Computed values

(0001) surface of β-Si3N4 covered with NH2 (6.0 nm⁻²) and NH (6.0 nm⁻²), reaction N-H* + SiMe(OMe)3 → N-SiMe(OMe)2* + MeOH (first ligand exchange), periodic cell with a 1.50 nm² cross section by RPBE//r2SCAN+rVV10 (remark: r2SCAN+rVV10 missed its lab check on barriers; a higher saddle may lie on the way) => forward barrier from the adsorbed state 1.67 eV, ETS relative to the separated reactants 1.92 eV, reverse barrier from the adsorbed products 0.80 eV, overall Ea (max. rise from any state to a later state, incl. desorption) 1.92 eV
α-quartz SiO2(10-10) with 7.6 × 10¹⁴ vicinal silanols cm⁻², etch step (*O)Si(OH)3 + H2O(g) + H2O(g) → *OH + H2O(g) + Si(OH)4(g) (H2O breaking the last Si-O back bond, with a second H2O as the proton's relay; once the site has reacted with 2 H2O), periodic slab with a lateral area of 1.31 nm² by r2SCAN+rVV10 (remark: this method missed its lab check on barriers; a higher saddle may lie on the way; other bonds change too) => forward barrier from the adsorbed state 1.51 eV, barrier height relative to the separated reactants 0.09 eV, reverse barrier from the adsorbed products 1.06 eV
clean germanium (001) surface with a 2×1 reconstruction, reaction Si4H10(g) → Si2H5* + Si2H5* (dissociative adsorption; the two halves go to facing atoms of two dimer rows) at whichever two nearby dimer atoms give the lowest path (bare Ge and bare Ge), 2.56 nm² slab cell by RPBE//r2SCAN+rVV10 (remark: r2SCAN+rVV10 missed its lab check on barriers; a lower path may exist) => Ea (relative to the adsorbed state) 0.88 eV, transition state energy with respect to the isolated reactants 1.49 eV, energy barrier of the reverse step 1.90 eV, overall kinetic barrier (largest cumulative energy climb between any state and a later one) 1.49 eV
Si(100)-(2×1) saturated with coadsorbed NH2 and H (one of each per dimer, NH2 in a same-side arrangement along the row), etch step (*Si)2(*SiH)Si(NH2) + HF(g) + HF(g) → (*Si)(*SiH)SiF(NH2) + *SiH + HF(g) (HF breaking the Si-Si back bond, with a second HF as the proton's relay), periodic slab with a lateral area of 1.18 nm² by RPBE//r2SCAN+rVV10 (remark: r2SCAN+rVV10 missed its lab check on barriers; a higher saddle may lie on the way; a lower path may exist; the relay never takes the proton) => forward barrier from the adsorbed state 2.11 eV, barrier height relative to the separated reactants 1.17 eV, reverse barrier from the adsorbed products 1.50 eV
(100)-oriented Si0.5Ge0.5 with a 2×1 surface whose dimer atoms each carry one Cl, etch step (*Si)2GeCl2 + HCl(g) → (*Si)GeCl3 + *SiH (HCl breaking the Ge-Si back bond; once the site has reacted with 1 HCl), at the Ge atom initially bonded to two Cl (2.17, 2.19 Å) and two Si (2.41, 2.43 Å), 2.43 Å bond cleaved, 1.22 nm² surface cell by rev-vdW-DF2//r2SCAN+rVV10 (remark: r2SCAN+rVV10 missed its lab check on barriers; includes the strain of a crowded layer; one random arrangement of the alloy) => forward barrier from the adsorbed state 1.61 eV, barrier height relative to the separated reactants 1.42 eV, Ea (reverse) 1.79 eV, Ea,overall (largest value of later-state energy minus earlier-state energy) 1.61 eV
bare (-111) surface of monoclinic HfO2, reaction GaMe3 → GaMe2* + Me* (dissociative adsorption), periodic cell with a 1.31 nm² cross section by HSE06-D3(BJ)//r2SCAN+rVV10 (remark: r2SCAN+rVV10 missed its lab check on barriers; the saddle may be that of another motion) => forward barrier from the adsorbed state 0.37 eV, ETS relative to the separated reactants -1.30 eV, Ea (reverse) 0.09 eV